Computed values

When diffusion of Ag through the fcc Cu lattice is calculated with r²SCAN (remark: this method missed its lab check), the activation energy for migration of the Ag–vacancy pair on Cu sites is 0.80 eV.